Simulation summary

Compound  Space group  System  Functional  Remark  Result
low-density amorphous InGaZnO4 (4.75 g/cm³)  -  O atom (bonded to 2 In and 1 Zn; to 3 In and 1 Zn without the defect; 3.51 Å from the defect) at an O vacancy (charge 0; the missing O was bonded to 2 In and 1 Zn; nearest metals In at 1.8 Å, Zn at 2.2 Å, In at 2.5 Å, Ga at 3.3 Å and In at 3.6 Å)  r²SCAN  not checked against measurements; a learned potential made the glass; includes a lasting rearrangement of the glass; with the core hole its sign may differ  initial-state oxygen 1s core-electron binding energy minus its mean value in the film without defects -0.42 eV; initial-state oxygen 1s core-electron binding energy minus that of the same atom without the defect 0.17 eV
SiO2(101) (α-cristobalite, 4.9 single silanols/nm²)  -  band of the rock of CH3 bonded to O (4 modes per cell) at the reacting site after the step O-H* + Si(nPr)(OMe)3 → O-Si(nPr)(OMe)2* + MeOH, cell area 1.6 nm²  PBEsol  not checked against measurements; the product may have lower forms  infrared intensity I_⊥ (per cell, field perpendicular to the surface plane) 45 km/mol
diamond cubic Si  Fd-3m  N on Si's site next to a vacancy of Si, charge 0, spin 1/2, about Cs symmetry, nucleus: Si with 4 Si at 2.35 to 2.37 Å, 3.82 Å from the atom with the most spin, mean of 2 alike  HSE06  the isotropic part lacks core polarization  ²⁹Si isotropic hyperfine coupling constant -29.2 MHz; anisotropic part b of the silicon-29 hyperfine interaction (where A∥ = a + 2b) -4.64 MHz
HfO2  Pca21  interstitial O, charge -1, spin 1/2, about C1 symmetry, nucleus: Hf with 7 O at 2.05 to 2.21 Å, 2.07 Å from the atom with the most spin  DD-PBE0 on HSE06 geometries  this charge is never the stable one; the electron may be partly the host's own; the isotropic part lacks core polarization  ¹⁷⁷Hf isotropic hyperfine parameter a_iso -11.0 MHz; dipolar ¹⁷⁷Hf hyperfine coupling constant T (A∥ = a_iso + 2T) -0.43 MHz